Calculated properties

anatase TiO2 with 2 In for Ti and 2 interstitial Li in 8 formula units, lowest arrangement found, stress-free, space group P1 by r²SCAN+rVV10 (remark: not checked against measurements) => average length of the bonds to titanium 1.943 Å, shortest bond distance involving titanium 1.815 Å, effective number of nearest neighbors around Ti 5.5, maximum Ti displacement from the ideal position 0.21 Å, average length of the bonds to indium 2.135 Å, shortest bond distance involving indium 2.081 Å
PFO* on Mo(110) by rev-vdW-DF2 (remark: this method missed its lab check) => formation energy (gas-phase reference states: H2O, PH3, HF, H2) -3.04 eV
gas-phase dissociation VO(OMe) → VO + OCH3 by CCSD(T)//ωB97X-D3(BJ) (remark: not checked against measurements; some of this molecule's thresholds have a large triples correction) => bond cleavage energy at 0 K 4.10 eV
rutile TiO2 with 1 Ti replaced by Ga and 1 O by Cl in a supercell of 8 formula units, lowest arrangement found, stress-free, space group Cm, the ideal rutile cell's axes a ≤ b by DFT-LDA (remark: the same calculation in PBEsol on the r2SCAN+rVV10 structure missed its lab check) => aa component of the electronic dielectric tensor 6.52, optical dielectric constant along the b axis 6.52, electronic (ion-clamped) permittivity along c 7.66
uncovered Ru(0001) compared with hydroxyl-covered monoclinic ZrO2(-111), bridging OH density 4.5 nm⁻², initial uptake of bis(ethylcyclopentadienyl)ruthenium after the inhibitor acetic acid (100 Pa; a layer with a one-molecule gap in each cell wherever it stays), precursor at 10 Pa by transition-state theory on optB88-vdW//r²SCAN+rVV10 (no better than guessing on published processes) (remark: r2SCAN+rVV10 missed its lab check on sticking probabilities; first steps on ideal surfaces, not a film's selectivity; the limits are for a further step that takes 1 s or no time; this approach missed its lab check on selectivity; uptake on Ru(0001) is rough; uptake on ZrO2 may be too low) => lower bound on the uptake rate on Ru(0001) relative to that on ZrO2 at 150 °C, as log10 -9.2, upper limit of log10 of the uptake rate on Ru(0001) over that on ZrO2 at 150 °C 15.9
short-circuited Pd(111)/wurtzite ZnO(0001)/Pd(111) capacitor, 8 cation planes thick, fcc Pd strained to fit the film, abrupt single-domain model, planes counted from the interface that the polarization points away from by r²SCAN+rVV10 (remark: not checked against measurements) => out-of-plane polar cation–anion displacement in cation layer 7 0.63 Å, out-of-plane polar cation–anion displacement in cation layer 8 0.69 Å
SiBr2N(CH3)2(a) → N(CH3)2(a) + SiBr2(a) on the Si-terminated (111) surface of TiSi2 with the C54 structure by rev-vdW-DF2 (remark: this method missed its lab check) => activation barrier relative to the adsorbed reactant 0.66 eV
gas-phase reaction Hf(CH3)2Cp2 + Si(NH2)4 → Hf(NHSi(NH2)3)(CH3)Cp2 + CH4, second reactant: a molecular model of an amino group; surface modeled: silicon nitride by transition-state theory with Eckart tunneling on r²SCAN-D4//ωB97X-D3(BJ) (remark: not checked against measurements) => log₁₀ of the rate coefficient in cm³ molecule⁻¹ s⁻¹ at 100 °C in the high-pressure limit -23.9, log₁₀ of the rate coefficient in cm³ molecule⁻¹ s⁻¹ at 200 °C in the high-pressure limit -22.5, log₁₀ of the rate coefficient in cm³ molecule⁻¹ s⁻¹ at 300 °C in the high-pressure limit -21.6, log₁₀ of the rate coefficient in cm³ molecule⁻¹ s⁻¹ at 400 °C in the high-pressure limit -20.8
zinc-blende GeSi (space group F-43m, no. 216), ordered model by PBEsol (partly with r²SCAN force constants) + Boltzmann transport (3- and 4-phonon and isotope scattering) (remark: not checked against measurements; the real, disordered material conducts heat much less well) => lattice thermal conductivity (T = 300 K, boundary mean free path Λb = 20 nm) 9.67 W m⁻¹ K⁻¹, lattice thermal conductivity (T = 300 K, boundary mean free path Λb = 100 nm) 26.0 W m⁻¹ K⁻¹, lattice thermal conductivity (T = 300 K, boundary mean free path Λb = 1000 nm) 61.0 W m⁻¹ K⁻¹
gas-phase electron-impact dissociative ionization GeF4(OH2) + e⁻ → H2O⁺ + GeF4 + 2e⁻ by ωB97M-V//ωB97X-D3(BJ) (remark: not checked against measurements) => 0 K thermochemical threshold energy 12.79 eV
clean (010) surface of β-Ga2O3, surface O atom (bonded to 2 Ga, and to C of the adsorbate; 0.1 Å above the adsorbate-free surface's top heavy atom) beside reacted hexafluoroacetylacetone (enol) (split into C5HF6O2 (on Ga and O) and H (on O)), coverage 0.73 per nm² by PBEsol ΔSCF on r²SCAN+rVV10 geometries (remark: its lab check passed, but had no case like this; the surface is metastable, as it has a lower form; other products may be lower) => O 1s core-level binding energy (CLBE, from the surface's pre-adsorption vacuum level, aligned to one measured peak) 537.35 eV, ΔBE(O 1s) vs. the substrate peak 0.92 eV
cleavage of chlorine from surface-bound SiCl3CH2CHCH2, with SiCl2CH2CHCH2 and Cl both staying adsorbed, on NiSi2(111) terminated by silicon by rev-vdW-DF2 (remark: this method missed its lab check) => activation barrier relative to the adsorbed reactant 0.96 eV, apparent activation energy relative to the gas-phase reactant -0.20 eV
AlAu2Ti (space group Fm-3m, no. 225), (110) top surface, current in that plane and perpendicular to [1-10], single crystal with fully diffuse surfaces by RPBE + a Boltzmann size-effect model (remark: not checked against measurements; its bulk resistivity comes from a calculation that missed its lab check; the lattice has imaginary phonons at 295 K in one or more functionals) => resistivity at 295 K for a film thickness of 5 nm 61.6 μΩ-cm, resistivity at 295 K for a film thickness of 10 nm 56.5 μΩ-cm, resistivity at 295 K for a film thickness of 20 nm 53.9 μΩ-cm
C14 Laves phase KAu2 (space group P63/mmc), r2SCAN structure by LAK + Boltzmann transport with a constant mean free path (remark: not checked against measurements) => three-axis-averaged transverse orbital Δρ/ρ(0) at Bℓ = 100 T nm (ℓ the mean free path) 0.77 %, three-axis-averaged transverse orbital Δρ/ρ(0) at Bℓ = 1000 T nm (ℓ the mean free path) 29 %, longitudinal orbital MR ratio [ρ(B) − ρ(0)]/ρ(0) at Bℓ = 100 T nm, three-axis mean 0.21 %, longitudinal orbital MR ratio [ρ(B) − ρ(0)]/ρ(0) at Bℓ = 1000 T nm, three-axis mean 6.9 %
elementary step CHNH* + * → CH* + NH* on Si-terminated CoSi2(111) by rev-vdW-DF2 => carbon-nitrogen distance in the activated complex (bond being broken) 2.27 Å, magnitude of the imaginary frequency at the transition state in the rigid-slab approximation 234 1/cm, total net Bader charge of the adsorbed species in the TS geometry -1.86 e, ΔE_ZPE‡ for the forward reaction -0.11 eV
a-SiO2 slab with 4.1 surface OH per nm², bis(cyclopentadienyl)ruthenium adsorbed, 1.45 nm² cell by HSE06-D3(BJ)//r²SCAN+rVV10 (remark: not checked against measurements; one patch of a glass that a learned potential made; the slab has a lower form) => adsorption energy of the intact molecule, negative when bound -1.07 eV
conversion of adsorbed IrCl(CO)3 and adsorbed AlI3 into adsorbed Ir(CO)3 and adsorbed AlClI3 on Al/Ir-terminated IrAl(110) by harmonic transition-state theory on r²SCAN+rVV10//rev-vdW-DF2 (remark: the same calculation in rev-vdW-DF2 missed its lab check on barriers; the barrier may be far too high, as the path may not begin at the reactant's lowest pose; only an estimate, as no saddle converged) => log10 of the forward reaction rate per site in s⁻¹ at unit coverages and 200 °C 4.4, log10 of the forward reaction rate per site in s⁻¹ at unit coverages and 300 °C 5.9, log10 of the forward reaction rate per site in s⁻¹ at unit coverages and 400 °C 7.0
freestanding monolayer h-BN with CH at the N site by r²SCAN+rVV10 (remark: a lower bound, as the guest's own compounds aren't counted; not checked against measurements) => ΔHf of the neutral defect, B-rich, C referenced to graphite and H to H2 gas 0.13 eV, ΔHf of the neutral defect, N-rich, C referenced to graphite and H to H2 gas 2.82 eV
Rh (space group Fm-3m, no. 225), Y_Rh at the (111) intrinsic stacking fault by r2SCAN meta-GGA => net atomic charge of Y from Bader analysis, site nearest the fault plane 1.58 e, nearest-neighbor distance of Y on the site nearest the fault plane 2.752 Å, net atomic charge of Y from Bader analysis, far from the fault 1.58 e, shortest interatomic distance to Y at a site far from the fault 2.745 Å, relaxation volume at a bulk-like site far from the fault plane 9.4 Å^3
hydrogenated amorphous silicon carbide (a-SiC:H, 42 at.% H, Si40C44H60 cell), one CO molecule, at one cell's lowest site, centred 2.3 Å from the nearest atom of the undisturbed glass, closest contact C to H 2.46 Å by r²SCAN on r²SCAN+rVV10 geometries (remark: not checked against measurements; the glass is a bond-switching model; for the intact gas, which may also react with the glass) => solution energy E_sol (gas-phase reference, negative = bound) 0.18 eV
surface-bound CHNH2 on PtSi (011) in the b < a < c axis setting, Si-terminated by rev-vdW-DF2 => net Bader charge of the adsorbate -0.31 e, ΔΦ upon adsorption (1 adsorbate per 1.58 nm²) -0.71 eV, highest harmonic wavenumber of the adsorbate 3500 1/cm
the aqueous cleavage of the Sn-O bond of Sn(OH)3-OSn(OH)3 (a cluster model of SnO2) by HF, 4 further explicit waters, etchant at 1 mol/L, a path on which the metal first binds the new group by LC-ωPBE-D3(BJ)/SMD//B3LYP-D4 (remark: this method missed its lab check; the change with temperature is unreliable; the metal has fewer neighbors than in many solids, so may react far more easily than its film; the metal may hold too few waters; ωB97M-V's barriers on metals are below measured ones; forms with a further bridge, which can be much lower, were left out) => log10 of the per-bond transition state theory rate in s⁻¹ at 80 °C in 1 M etchant 3.9
NH2/NH-terminated β-Si3N4(0001) (6.0 NH2 nm⁻², 6.0 NH nm⁻²), band of the rock of NH2 bonded to two Si (one mode per cell) at the reacting site after the step N-H* + MoF6 → N-MoF5* + HF, 1.5 nm² cell by r²SCAN+rVV10 (remark: not checked against measurements; the product may have lower forms; less sure, as it couples to atoms that were held) => IR intensity per cell with the field normal to the surface 1.0 km/mol
cyclo[C(CH2CH3)CH2CH2CH2CH2CH2]* + * → cyclo[C(CH2CH3)CH2CH2CH2CH2CH]* + H* over Ru(10-15) by rev-vdW-DF2 => carbon-hydrogen distance in the activated complex (bond being broken) 1.41 Å, magnitude of the imaginary frequency at the transition state in the rigid-slab approximation 603 1/cm, total net Bader charge of the adsorbed species in the TS geometry -0.13 e, ΔE_ZPE‡ for the forward reaction -0.08 eV
amorphous WO3 with an OH density of 4.1 nm⁻², as a model of native W oxide, reaction O-H* + MoO2Cl2 → O-MoO2Cl* + HCl at a full inhibitor layer of acetic acid (bound by AcOH + OH* → C2H3O2* + H2O; 3.4 per nm²), 1.46 nm² cell, gas at 10 Pa by transition-state theory on HSE06-D3(BJ)//r²SCAN+rVV10 (remark: not checked against measurements; an unconfirmed saddle; one patch of a glass that a learned potential made; with estimated vibrations) => log10(net TOF / s⁻¹) at 250 °C, without competing reactions -7.3, log10(net TOF / s⁻¹) at 400 °C, without competing reactions -5.9, log10(net TOF / s⁻¹) at 550 °C, without competing reactions -4.9
CH3C(CH)NCCHN adsorbed on Al/Co-terminated CoAl(110) by optB88-vdW//rev-vdW-DF2 (remark: the same calculation in rev-vdW-DF2 missed its lab check) => formation energy E_f with respect to gaseous CH4, NH3 and H2 5.47 eV
Mg-doped polar orthorhombic Hf0.5Zr0.5O2 (Pca2₁) with Mg on 3.12% of cation sites and charge-compensating vacancies on 1.56% of O sites, (001) film at -3% biaxial strain, one quasi-random Zr16Hf15MgO63 cell, single domain, axis 1 the long one and 3 along the polarization as counted from fluorite by r²SCAN+rVV10 (remark: functionals disagree widely) => clamped-ion e33 0.66 C/m², relaxed-ion minus clamped-ion piezoelectric constant e33 -0.89 C/m²
gas-phase reaction SiH3(NHEt) → SiH3(NH2) + C2H4 by ωB97M-V//PBE0-D3(BJ) (remark: not checked against measurements) => HTS − H_reactants at 298 K, single step 295.8 kJ/mol, one-step free-energy barrier, ΔG‡, at T = 298 K and p = 1 bar 297 kJ/mol, one-step free-energy barrier, ΔG‡, at T = 500 K and p = 1 bar 298 kJ/mol, one-step free-energy barrier, ΔG‡, at T = 700 K and p = 1 bar 298 kJ/mol
rutile O2Sn (space group P42/mnm, no. 136), Au-for-Sn substitution, charge +1, no free-carrier scattering, 1e20 defects/cm³, averaged over directions by PBEsol (partly with r²SCAN force constants) + T-matrix and Boltzmann transport (remark: the same calculation in r2SCAN missed its lab check on dopants that give free carriers; the defect's scattering is probably a little low) => phonon thermal conductivity degradation (T = 300 K) 16 %, additional thermal resistivity at 300 K 5.0 m K/kW
anatase TiO2 co-doped with 2 Sc and 1 W on Ti sites per 16 formula units, lowest arrangement found, stress-free, space group C2, the ideal anatase cell's axes a ≤ b, single domain at 0 K and fixed strain by DFT (PBEsol) (remark: the same calculation in r2SCAN+rVV10 missed its lab check; a very soft mode makes the permittivity uncertain along one axis; functionals give different space groups) => mean static dielectric constant ε0 95.6, static k-value in the a direction 130, static permittivity εb 130, static dielectric constant along c 26.3
La:Hf0.5Zr0.5O2 in the antipolar Pbca phase, 12.5 cation% La, with compensating V_O on 3.12% of O sites, stress-free, one quasi-random Hf14Zr14La4O62 cell by DFT-LDA (remark: not checked against measurements) => theoretical energy band gap (counting any defect levels) 3.73 eV
4H-CSi (space group P63mc, no. 186), Al-for-Si substitution neighboring interstitial O, 4H polytype, charge 0, spin 1/2, on the quasi-cubic site of Si, about Cs symmetry, nucleus: Si with 4 C at 1.87 to 1.89 Å, 4.48 Å from the atom with the most spin, mean of 2 alike by HSE06 hybrid DFT => Voronoi spin population of the atom 0.007 electrons, integrated s spin density inside the atomic PAW sphere 0.001 electrons, p-projected spin magnetization within the atom's PAW sphere 0.004 electrons, Nd↑ − Nd↓ in the atom's PAW sphere 0.001 electrons